Calculated properties

With SevenNet-0+D3(BJ) (machine-learned potential), we obtain for ordered Ga0.5Al0.5N (R3m, rhombohedral) (uniaxial [11-20] strain of +1.5%, laterally clamped) a strain energy of 2.618 meV atom⁻¹ and an applied uniaxial stress (σ > 0 for tension) of 5.146 GPa.